DFT results

We ran rev-vdW-DF2//r²SCAN+rVV10 on the ligand transfer O* + COF2 → O-COF* + F*, which hands F to a top Si atom (originally bonded to 4 O) on amorphous SiO2 with 1.4 free OH per nm² (1.45 nm² cell) (remark: not checked against measurements; one patch of a glass that a learned potential made; the site is in a strained three-membered ring; the surface is metastable, as it has a lower form) and found that its barrier height measured from the adsorbed state is 1.21 eV, its ETS relative to the separated reactants is 0.90 eV, its Ea,rev is 2.88 eV and its overall activation barrier (maximum energy increase from any state to a subsequent one) is 1.21 eV.
When the reaction HCOOH* → CHOH* + O* on Rh(211) precovered with 1.7 (EtCp) per nm² (1.78 nm² cell) is calculated with harmonic transition-state theory on r²SCAN+rVV10//rev-vdW-DF2 (remark: the same calculation in rev-vdW-DF2 missed its lab check on clean surfaces' barriers; any barrier to entering the layer is left out; the slab's lower magnetic state isn't used), the log10 of the reactive sticking coefficient at 300 °C, neglecting site blocking by the layer is -1.8.
When an O atom (bonded to 3 Zn; to 4 Zn without the defect; 1.61 Å from the defect) at interstitial H (charge +1; as a hydroxyl; nearest metals Zn at 2.3 Å, Zn at 2.4 Å, Zn at 2.6 Å, Zn at 2.7 Å and Zn at 2.8 Å) in amorphous In-Zn oxide (In:Zn = 1:5) is calculated with LAK on r²SCAN geometries (remark: such values missed their lab check; a learned potential made the glass; includes a lasting rearrangement of the glass), the ¹⁷O QCC (C_Q) is 2.66 MHz.
When an O atom (of a hydroxyl; neighbours In at 2.23 Å (which has 6 O), In at 2.27 Å (6 O), In at 2.27 Å (6 O); H at 0.972 Å; 0.97 Å from the defect) at interstitial H (charge -1; as a hydroxyl; nearest metals In at 2.6 Å, In at 2.6 Å, Ga at 2.7 Å, In at 2.7 Å and Ga at 3.0 Å) in amorphous phase of In-Ga-Zn-O with 3:2:1 cation stoichiometry is calculated with DFT (r2SCAN) (remark: such values missed their lab check; a learned potential made the glass; it may ionize in a larger cell; metals trap two of the electrons, and in HSE06 such forms are almost never as stable as charge +1), the ¹⁷O QCC (C_Q) is -5.16 MHz and the asymmetry parameter of the nuclear quadrupole interaction is 0.28.
When an In atom (neighbours O at 2.05, 2.06, 2.10, 2.18 and 2.27 Å; nearest metal Ga at 3.25 Å; 2.58 Å from the defect) at interstitial H (charge +1; as a hydroxyl; nearest metals Ga at 2.4 Å, In at 2.6 Å, Ga at 3.1 Å, Ga at 3.2 Å and In at 3.2 Å) in amorphous In-Ga mixed oxide with a molar In-to-Ga ratio of 1:2 is calculated with DFT (r2SCAN) (remark: such values missed their lab check, which had only other elements; a learned potential made the glass; includes a lasting rearrangement of the glass), the C_Q (e²qQ/h) of ¹¹⁵In is 220 MHz and the asymmetry parameter of the nuclear quadrupole interaction is 0.42.
When the band of the symmetric C-H stretch of CH3 bonded to C (the higher in wavenumber of 2 such; one mode per cell) at the reacting site after the step ZnEt2 → ZnEt* + Et* on bare Ir(111) (1.0 nm² cell) is calculated with r²SCAN+rVV10 (remark: such values missed their lab check in r2SCAN+rVV10; noisy force constants; the product may have lower forms), the band position (harmonic approximation) is 2985 cm^-1, the fundamental frequency in the Morse oscillator model is 2854 cm^-1 and the harmonic wavenumber with deuterium substituted for hydrogen is 2145 cm^-1.
When F in an interstitial position neighboring a Ga-on-Zr substitution (F_i–Ga_Zr) in monoclinic zirconium(IV) oxide (charge -1, spin 1/2, about C1 symmetry, nucleus: O with 1 O at 2.07 Å and 3 Zr at 2.09 to 2.17 Å, 2.07 Å from the atom with the most spin) is calculated with PBEsol on HSE06 geometries (remark: this charge is never the stable one), the ¹⁷O A_iso is -35.1 MHz, the A_dip(¹⁷O) (A∥ = A_iso + 2A_dip) is -57.1 MHz, the quadrupolar coupling constant χ of oxygen-17 is -3.95 MHz and the spin density integrated over the atom's Voronoi cell is 0.356 electrons.
When H in an interstitial position neighboring a Se vacancy (H_i–V_Se) in 2H-tungsten(IV) selenide (P63/mmc, hexagonal) (2H phase, experimental lattice parameters, 0 charge state, Cs symmetry) is calculated with hybrid DFT (HSE06), the average distance between the defect H atom and 2 neighboring W atoms is 1.905 Å.